{"formula": "sapphire (Al2O3)", "case": "Ga_Al–Zn_Al, charge +1, spin 1, about C1 symmetry, nucleus: O with 3 Al at 1.88 to 1.98 Å and 1 Zn at 2.04 Å, 2.63 Å from the atom with the most spin", "xc": "PBEsol on HSE06 geometries", "remark": "HSE06, which gave the structure, may spread the hole too far", "isotropic ¹⁷O hyperfine constant A_iso [MHz]": -8.81, "¹⁷O dipolar hyperfine coupling T (A∥ = a_iso + 2T) [MHz]": -15.4, "¹⁷O NQCC [MHz]": -3.48, "Voronoi spin population of the atom [electrons]": 0.194}
{"formula": "monoclinic HfO2", "sg": "P21/c", "case": "Ta on Hf's site next to interstitial H, charge -1, spin 1/2, about C1 symmetry, nucleus: O with 3 Hf at 2.08 to 2.24 Å, 1 H at 2.16 Å and 1 Ta at 2.17 Å, 2.17 Å from the atom with the most spin", "xc": "DD-PBE0 on HSE06 geometries", "isotropic ¹⁷O hyperfine constant A_iso [MHz]": 3.00, "¹⁷O dipolar hyperfine coupling T (A∥ = a_iso + 2T) [MHz]": -3.25, "¹⁷O NQCC [MHz]": -1.49, "Voronoi spin population of the atom [electrons]": 0.033}
{"formula": "monoclinic ZrO2", "sg": "P21/c", "case": "Os on Zr's site, charge 0, spin 1, about C1 symmetry, nucleus: O with 1 Os at 2.05 Å and 3 Zr at 2.18 to 2.33 Å, 2.05 Å from the atom with the most spin", "xc": "PBEsol on HSE06 geometries", "isotropic ¹⁷O hyperfine constant A_iso [MHz]": -3.88, "¹⁷O dipolar hyperfine coupling T (A∥ = a_iso + 2T) [MHz]": 3.76, "¹⁷O NQCC [MHz]": -2.59, "Voronoi spin population of the atom [electrons]": 0.099}